- YSnF7 (space group P21): r²SCAN (remark: signs depend on the cell's orientation) Pockels coefficient (r32) 0.67 pm/V, Pockels coefficient (r22) 0.39 pm/V, Pockels coefficient (r43) 0.24 pm/V, Pockels coefficient (r52) 0.23 pm/V, Pockels coefficient (r12) 0.23 pm/V, Pockels coefficient (r61) 0.09 pm/V